First-principles data

According to r²SCAN, rhombohedral In3Mg2Ni5 (R-3m, no. 166) has a net spin moment of 0.0 Bohr magnetons per atom. At the r2SCAN+rVV10 level, SrCaS2 (P63mc) shows a net spin moment of 0.0 Bohr magnetons per atom. At the r2SCAN+D4 level, rhombohedral Br6CdTh (R3, no. 146) shows a net spin moment of 0.0 Bohr magnetons per atom. At the HSE level, hexagonal O9Sc2Se3 (P63/m, no. 176) shows a net spin moment of 0.0 Bohr magnetons per atom. According to HSEsol, orthorhombic BrIPd (Pmn21, no. 31) has a net spin moment of 0.0 Bohr magnetons per atom. At the r²SCAN level, cubic PtZr (Pm-3m, no. 221) shows a net spin moment of 0.0 Bohr magnetons per atom. At the r²SCAN level, orthorhombic F3HgPb (Cmce, no. 64) shows a net spin moment of 0.0 Bohr magnetons per atom. According to r2SCAN+rVV10, trigonal I7STa3 (P-3m1, no. 164) has a net spin moment of 0.0 Bohr magnetons per atom.